DFT results

| formula | case | functional | Ru-C distance (breaking bond) [Å] | Mayer bond order for the Ru-C bond being cleaved | H-O distance (breaking bond) [Å] | Mayer bond order for the H-O bond being cleaved | distance between the Ru and O atoms of the bond being made [Å] | MBO(Ru···O) for the bond being formed |
|---|---|---|---|---|---|---|---|---|
| the transition state of the gas-phase protolysis Ru(CH2CHCH2)2(cod) + HCOOH → Ru(CH2CHCH2)(HCOO)(cod) + CH3CHCH2 | singlet path; cod: 1,5-cyclooctadiene | ωB97X-D3(BJ) | 2.07 | 1.99 | 1.28 | 0.41 | 2.16 | 0.46 |